Simulation summary

Compound  Symmetry  Method  Remark  Result
triclinic Cu<sub>2</sub>SeO<sub>6</sub>  P-1, triclinic  r2SCAN+rVV10  the magnetic order is undecided  site magnetic moment (max.) 0.62 μ_B; net magnetization 0.00 T; energy advantage of parallel spin alignment over the best alternative arrangement -23 meV per magnetic atom
monoclinic Cr<sub>6</sub>C  C2/m, monoclinic  r2SCAN  -  ρ 7.36 g/cm³; energy relative to competing phases 222 meV per atom; cohesive energy per atom 3.86 eV/atom; total density of states (TDOS) at E<sub>F</sub> 0.67 per eV per atom